1. amorphous InGaZnO$_4$ slab bearing 6.9 OH per square nanometer of surface, gain peak (mostly the torsion of OH bonded to Mo) in the infrared difference spectrum (after less before, reacting groups only, field normal to the surface, 20 cm-1 line width) of the step O-MoO2Cl* + H2O → O-MoO2(OH)* + HCl (earlier: MoO2Cl2 binds at O-H and loses Cl as HCl), supercell cross-section 1.2 nm²: r2SCAN+rVV10 (remark: such values missed their lab check in r2SCAN+rVV10; one small patch, and a learned potential made the glass; the product may have lower forms) harmonic frequency 1278 1/cm
2. monoclinic ZrO2 (P21/c), Ta on Zr's site next to Y on Zr's site, charge +1, spin 1/2, about C1 symmetry, nucleus: O with 3 Zr at 2.06 to 2.16 Å, 2.69 Å from the atom with the most spin: HSE06 hybrid DFT ¹⁷O hyperfine coupling (A$_{xx}$ + A$_{yy}$ + A$_{zz}$)/3 -2.65 MHz, anisotropic ¹⁷O hyperfine coupling constant b (A∥ = a + 2b) -4.52 MHz, nuclear quadrupole coupling constant of ¹⁷O -0.53 MHz, EFG asymmetry parameter η 0.79, spin density integrated over the atom's Voronoi cell 0.024 electrons, integrated s spin density inside the atomic PAW sphere 0.001 electrons
3. α-cristobalite SiO$_2$(101) surface with 4.9 single silanol groups per nm², band of the O-H stretch of hydrogen-bonded OH bonded to Si (the lower in wavenumber of 2 such; one mode per cell) at the reacting site before the step In-O-H* + HfCl4 → In-O-HfCl3* + HCl (earlier: InMe3 binds at O-H and loses Me as CH4, then H2O replaces the grafted group's Me with OH, releasing CH4 (twice)), supercell cross-section 1.6 nm²: DFT (PBEsol) (remark: not checked against measurements; rough, from few k-points) per-cell infrared absorption intensity summed over x and y in the surface plane 2400 km/mol
4. bare Al(111), gain peak (mostly the antisymmetric C-H stretch of CH3 bonded to N; the 5th highest in wavenumber of 5 such) in the infrared difference spectrum (after less before, reacting groups only, field normal to the surface, 20 cm-1 line width) of the step Hf(NMe2)4 → Hf(NMe2)3* + NMe2*, 1.1 nm² cell: r2SCAN+rVV10 (remark: not checked against measurements; the product may have lower forms) integrated absorption intensity A gained per cell, as for one IR line of equal height 39 km/mol
5. a W vacancy near the interface of amorphous HfO2 on monolayer WSe2, 3.2 Å into the monolayer WSe2 from interface 1, at a site bonded to 6 Se: r2SCAN+rVV10 (remark: one site in one model; one charge is only metastable; the defect moves or rebonds away from this site; not converged with the cell's size; the same calculation in HSE06 missed its lab check) (+3/+2) charge transition level above the VBM of monolayer WSe$_2$ -0.31 eV
6. bulk PdCl2 (Pnnm), etch reaction PdCl2(s) + HNMe2(g) → PdCl(NMe2)(g) + HCl(g): RPBE//r2SCAN+rVV10 (remark: only r2SCAN+rVV10 has a lab check's verdict; another spin state is close in energy) overall reaction energy per removed atom 1.62 eV
7. surface reaction OCFO_ads → CFO_ads + O_ads on single-crystal Ir(100): RPBE//rev-vdW-DF2 E$_a$ from the adsorbed reactant 0.96 eV
8. subsurface interstitial N under the Al-terminated γ-TiAl(110) surface, indices of the four-atom cell, the most weakly bound atom of an adsorbed layer of 4.4 N atoms/nm² (3 per cell), with the others left on the surface, most stable site 2.15 to 5 Å deep: rev-vdW-DF2 maximal host-lattice displacement u$_{max}$ produced jointly by all N atoms in the cell 0.27 Å, host deformation energy E$_{def}$ (per cell, all N atoms combined) 0.59 eV
9. Sc/Mo co-substituted HfO$_2$ (monoclinic, P21/c) with cation fractions of 6.25% and 3.12%, respectively, fully relaxed, single Hf$_{29}$Sc$_2$MoO$_{64}$ SQS: HSE06 hybrid DFT (remark: not checked against measurements) shortest edge length of the pseudo-cubic unit cell 5.118 Å, intermediate axis length of the pseudocubic unit cell 5.164 Å, longest cell edge in the pseudocubic setting 5.301 Å
10. wurtzite AlN (P63mc), Ge on Al's site next to interstitial N, charge -1, spin 1/2, about Cs symmetry, nucleus: N with 3 Al at 1.87 to 1.89 Å and 1 Ge at 1.96 Å, 1.96 Å from the atom with the most spin, mean of 2 alike: HSE06 hybrid DFT (remark: this charge is never the stable one) ¹⁴N Fermi contact hyperfine constant 51.2 MHz, axial part b of the ¹⁴N hyperfine interaction (A∥ = a$_{iso}$ + 2b) 5.99 MHz, e²Qq/h (¹⁴N) 1.37 MHz, EFG asymmetry parameter η 0.31, spin density integrated over the atom's Voronoi cell 0.127 electrons, integrated s spin density inside the atomic PAW sphere 0.017 electrons
11. gas-phase dissociation YCl2(OtBu)⁺ → YCl(OtBu)⁺ + Cl: ωB97M-V//ωB97X-D3(BJ) (remark: not checked against measurements) D(0 K) 1.88 eV
12. non-crystalline GeO$_2$, one He atom: r2SCAN on r2SCAN+rVV10 geometries (remark: not checked against measurements; a learned potential made the glass) overall permeation barrier along the optimal minimum-energy path (MEP) through the glass, referenced to the isolated gas species (5-cell median) 0.22 eV, activation energy for diffusion, from the most stable site to the top of the easiest path through the glass (median of 5 cells) 0.22 eV
13. Ga-Zn-O in the amorphous phase (Ga:Zn at. ratio 5:1), Ga atom (neighbours O at 1.87, 1.93, 1.96 and 2.05 Å; H at 1.63 Å; nearest metal Ga at 2.88 Å; 1.63 Å from the defect) at an O vacancy with one H 2.1 Å away (charge -1; as H on metal; the missing O was bonded to 3 Ga; the metals nearest to the vacant site are Ga at 1.5 Å, Ga at 1.7 Å, Ga at 2.5 Å, Ga at 3.5 Å and Zn at 3.5 Å): HSE06 on r2SCAN geometries (remark: such values missed their lab check; a learned potential made the glass; metals trap two of the electrons) ⁷¹Ga NMR quadrupolar coupling parameter C_Q 11.7 MHz, EFG asymmetry parameter η 0.79
14. hydroxylated α-Al2O3(0001), with 15.3 bridging OH per nm², reaction O-H* + Mn(EtCp)2 → O-Mn(EtCp)* + EtCpH (first ligand exchange), 1.37 nm² cell: RPBE//r2SCAN+rVV10 (remark: r2SCAN+rVV10 missed its lab check on barriers; crowded by its periodic images; the gas's spin state is unsure) transition-state energy relative to the separated reactants 1.77 eV
15. Rh1 Si1 (Pnma), solute V atoms, element-rich limits at μ$_i$ = μ$_i$(pure element) or where a vacancy formation energy reaches zero, other compounds neglected: r2SCAN meta-GGA (remark: this method missed its lab check; this route is in doubt) equilibrium activation energy Q for diffusion via Rh vacancies in the Rh-rich limit, measured from its lowest-energy site 6.63 eV, Q (V_Rh mechanism, equilibrium, Si-rich, from the most stable site) 4.03 eV
16. gaseous As(OMe)2, name: dimethoxoarsenic: G0W0@ωB97X-D3(BJ)//ωB97X-D3(BJ) (remark: not checked against measurements) binding energy of occupied level 19 counted down from the HOMO, degenerate levels counted once 31.4 eV